First-principles data

Compound & Space group & System & Theory & Remark & Result \\
\hline
Cs$_2$HgS$_2$ & #14 & Ag-on-Hg substitution (Ag$_\text{Hg}$), 1 of 6 replaced & r2SCAN meta-GGA & doubtful: it includes the strain energy of another functional's geometry & energy of substitution 1.30 eV \\
CoCuSi$_2$ & #31 & (100)-oriented surface, 3.4 Å thick layer & DFT (PBE) & - & electron work function 4.63 eV \\
Ga$_2$AlAsSb$_2$ & #44 & (100)-oriented surface, 8.6 Å thick layer & PET-OMat-S+D3(BJ) (machine-learned potential) & - & surface formation energy 0.73 J m⁻² \\
ordered GaSb$_{0.75}$P$_{0.25}$ & #215 & Se-on-Sb substitution (Se$_\text{Sb}$), x_Se = 8.33% & LAK & - & electronic density of states near the Fermi level (within about 0.4 eV) 0.171 states/eV per atom \\
BiSbSTe$_2$ & #160 & isolated sheet, layer count 1 & revPBE+D3 & - & E$_{form}$ -0.12 eV atom⁻¹ \\
HfWO$_4$ & #65 & (100)-oriented surface, 13.5 Å thick layer & DFT-LDA & - & electronic density of states near the Fermi level (within about 0.2 eV) 0.370 states/eV per atom \\
Mn$_2$CdSi & #123 & - & RPBE & - & net spin moment 1.16 μB/atom \\
MgZnHgTe3 & Imm2 & (100) surface, 6.7 Å film & DFT (PBEsol) & - & conduction band minimum below the vacuum level 3.86 eV \\
ordered Si$_{0.5}$Ge$_{0.5}$ & #62 & - & MACE-MPA-0 (machine-learned potential) & - & V/N 21.9 Å³/atom \\
WMo2 & Fmmm & - & DFT (PBE) & - & electronic density of states near the Fermi level (within about 0.2 eV) 0.582 states/eV per atom; ⟨v$_F$⟩ 7.094 10⁵ m/s \\
Ta$_2$S$_5$ & #12 & - & vdW-DF-cx & - & E$_{form}$ -1.14 eV atom⁻¹ \\
TiSiC2 & P63mc & - & MACE-MPA-0 (machine-learned potential) & - & lowest q = 0 optical phonon frequency ν$_{opt}$ (minus sign if imaginary) 97.35 cm-1 \\
MoRe & R-3m & (10-10) surface, 6.4 Å film & DFT (PBEsol) & - & electronic density of states near the Fermi level (within about 0.2 eV) 1.133 states/eV per atom \\
ScAlO$_3$ & #160 & Ti-on-Sc substitution (Ti$_\text{Sc}$), 1 of 7 replaced & LDA+U & - & M$_{tot}$ per cell 1 Bohr magnetons; maximum spin magnetic moment on a single atom 0.884 Bohr magnetons \\
hcp Cd & P63/mmc & (0001) surface, 11.3 Å film & DFT (PBEsol) & doubtful & electronic density of states near the Fermi level (within about 0.2 eV) 0.194 states/eV per atom \\
GaBNSb & #156 & (11$\bar{2}$0)-oriented surface, 5.2 Å thick layer & DFT (PBE) & - & electron work function 4.45 eV \\
CoNi2Al2 & Imm2 & (010) surface, 3.5 Å film & DFT (PBE) & - & electronic density of states near the Fermi level (within about 0.2 eV) 1.159 states/eV per atom \\
RuPt & #187 & (11$\bar{2}$0)-oriented surface, 8.2 Å thick layer & DFT (PBEsol) & - & electronic density of states near the Fermi level (within about 0.2 eV) 1.410 states/eV per atom \\
ordered MgSn$_{0.5}$Si$_{0.5}$N$_2$ & #82 & (100)-oriented surface, 7.1 Å thick layer & DFT (PBEsol) & - & mean NN distance 1.855 Å; slab thickness between the outermost nuclei 6.357 Å; shortest nearest-neighbor distance 1.710 Å \\
HfSn2N4 & P21/m & - & DFT (PBEsol) & - & V/N 16.3 Å³/atom \\
In6Ga6P9SbAs2 & Pm & - & DFT (PBEsol) & doubtful: the gap is so narrow that the bands may be inverted & effective mass of electrons 0.05 m₀ \\
Al2GaAs3 & Imm2 & (010) surface, 12.2 Å film & HSE06@PBE & - & calculated lowest direct band-gap energy E$_{dir}$ 2.272 eV \\
Sb$_2$Te$_3$ & #166 & isolated sheet, 3-layer slab & PBEsol+D3(BJ) & - & VBM depth below vacuum 4.64 eV \\
Au$_3$PS$_3$ & #161 & neutral P vacancy defect (Vac$_\text{P}$), supercell size: 28 atoms & DFT (PBEsol) & - & average outward displacement of the defect's nearest neighbors -0.066 Å; largest host-atom relaxation distance 0.497 Å \\